[r2SCAN] hafnon (HfSiO4), F_O, overall spin moment 0 μB when the defect charge is +1, 1 μB when it is 0 (remark: one charge is never the lowest (negative U)): mass-weighted displacement ΔQ between the charge states (+1/0) = 4.82 amu^½ Å, largest displacement of an atom between the charge states (+1/0) = 0.70 Å
[harmonic transition-state theory on optB88-vdW//rev-vdW-DF2] the reaction MoO2I2* → MoO2I* + I* on Mo(321) precovered with 10.8 O per nm², 1.11 nm² cell (remark: the same calculation in rev-vdW-DF2 missed its lab check on clean surfaces' barriers; the layer rearranges into a higher form than its reference, and a lower one may exist; may be too fast, as any rise to the separated fragments isn't counted): log10 of the reaction probability per collision from the gas (300 °C, if the layer doesn't block it) = 0.0
[RPBE//rev-vdW-DF2] 2 Zr(N(CH3)2)4(g) + 3 Al(CH3)3(g) → Zr2Al3(s) + 8 CH3NCH2(g) + 4 H2(g) + 9 CH3(g) (remark: this method missed its lab check, putting depositions too far uphill): electronic reaction energy = 23.75 eV, reaction free energy with each gas at 1 bar (200 °C) = 11.40 eV, reaction free energy with each gas at 1 bar (300 °C) = 9.25 eV, reaction free energy with each gas at 1 bar (400 °C) = 7.11 eV
[PBEsol] Ti [P63/mmc, no. 194], open step along [1-100] on the (0001) surface, vicinal (11-27), 5.1 Å terraces, step height 1 ML, no reconstruction, avg. of 2 alternating steps (remark: such dipoles came out smaller than the few measured ones): step dipole moment per period (positive if it lowers the work function) = 0.672 D
[HSE06 on r²SCAN geometries] (-111) surface of monoclinic HfO2, originally clean, then dosed with 3.1 HF per nm², recoil ejection of HfF from the surface, surface-normal impulse toward the vacuum on all of HfF, linked to the slab by 5 Hf–O bonds, its Hf located 2.23 Å below the uppermost atom, 1.31 nm² cell at 0 K (remark: not checked against measurements): frozen-atom removal energy (to take neutral HfF far away with every atom frozen) = 20.11 eV
[r²SCAN+rVV10] vitreous GeO2, one triplet O2 molecule, at one cell's bottleneck, in a ring of 8 Ge and 8 O atoms, centred 2.1 Å from the nearest atom of the undisturbed glass, closest contact O to O 2.54 Å, at the transition state (remark: a learned potential made the glass; the search can miss sites where the gas takes an electron or reacts): Bader charge of the molecule = -0.04 e, share of the free molecule's spin that stays on it = 0.98, bond length in the molecule = 1.222 Å, largest displacement of an atom of the glass = 0.45 Å, strain energy of the glass = 0.26 eV
[HSE06-D3//r²SCAN+rVV10] ZrCl4 adsorbate on zinc-blende ZnS(110) carrying one H2S per outermost Zn, a third of them dissociated (SH + H), molecularly adsorbed at 0.82 per nm² (remark: not checked against measurements; at best metastable, as a reacted form is lower in r2SCAN+rVV10): adsorption energy (negative if bound) = -1.15 eV
[harmonic transition-state theory on RPBE//rev-vdW-DF2] reaction Ir(MeCp)(cod)* → Ir(cod)* + (MeCp)* on Ir(111) precovered with 3.7 NH per nm², 1.61 nm² cell, cod: 1,5-cyclooctadiene (remark: the layer has a lower arrangement that the search missed; the barrier may be too high, as the path starts above the reactants' lowest state; the search may have missed a lower arrangement of the layer; the saddle is mainly another motion than the bond's breaking; may be too fast, as any rise to the separated fragments isn't counted): log10 of the reaction probability per collision from the gas (300 °C, if the layer doesn't block it) = -24.5
[r2SCAN] amorphous InGaZnO_x (In/Ga/Zn molar ratio 2/1/3), O atom (bonded to 1 In, 1 Ga and 1 Zn; 3.20 Å from the defect) at interstitial H (charge -1; as H on metal; nearest metals Ga at 1.6 Å, In at 1.9 Å, Zn at 2.7 Å, Zn at 3.0 Å and Ga at 3.2 Å) (remark: such values missed their lab check; a learned potential made the glass; usually not the lowest form at this charge): quadrupole coupling C_Q of ¹⁷O = 4.63 MHz, field-gradient asymmetry η = 0.71
[ωB97M-V/SMD//B3LYP-D4] HF-induced splitting of Si(OH)3-OSi(OH)3 (SiO2 model cluster) at its Si–O bond under aqueous conditions, 4 additional explicit water molecules, 1 M etchant, associative mechanism (remark: this method missed its lab check; the change with temperature is unreliable): Gibbs energy barrier at 80 °C (largest rise from the reactants or any minimum reached first) = 70.0 kJ/mol, log10 of the Eyring rate per bond in s⁻¹ (80 °C, 1 mol/L of etchant) = 2.5
[r²SCAN+rVV10] perovskite BaZrO3 with 2 substitutional N_O and 1 V_O in 8 formula units, most stable configuration found, stress-free, Pm symmetry (remark: not checked against measurements): effective coordination number of Zr = 5.7, largest displacement of Zr from its ideal site = 0.15 Å, largest displacement of O from its ideal site = 0.32 Å, largest displacement of N from its ideal site = 0.24 Å
[r2SCAN] anatase (TiO2), Cu_Ti, overall spin moment 4 μB when the defect charge is +1, 3 μB when it is 0 (remark: the same atoms are lower as another defect; such energies were too low in their lab check): vertical emission energy if radiative (electron capture at charge +1) = 1.54 eV